First-principles data

Within HSE06+D3(BJ), an O vacancy near the interface of amorphous HfO2 on monolayer MoS2 (4.2 Å into the amorphous HfO2 from interface 1, at a site bonded to 3 Hf) (remark: one site in one model; one charge is only metastable; this method missed its lab check; includes rebonding) is found to have a vertical level above valence band of monolayer MoS2 (charge 0 to +1) of 1.77 eV, a Franck-Condon shift in the final state of the 0 → +1 charge transition of 0.95 eV and a ΔQ = (Σ m_i ΔR_i²)^½ between charge states +1 and 0 of 4.4 amu^½ Å.

Within HSE06+D3(BJ), an S vacancy near the interface of amorphous Al2O3 on monolayer MoS2 (1.5 Å into the monolayer MoS2 from interface 2, at a site bonded to 3 Mo) (remark: one site in one model; a nearby site is lower; a lower state of another sort isn't counted; a broken-symmetry spin state; this method missed its lab check; includes rebonding) is found to have a vertical level above valence band of monolayer MoS2 (charge 0 to -1) of 1.66 eV, a Franck-Condon shift in the final state of the 0 → -1 charge transition of 0.22 eV, a vertical level above valence band of monolayer MoS2 (charge -1 to 0) of 1.26 eV, a Franck-Condon shift in the final state of the -1 → 0 charge transition of 0.18 eV and a ΔQ = (Σ m_i ΔR_i²)^½ between charge states 0 and -1 of 6.4 amu^½ Å.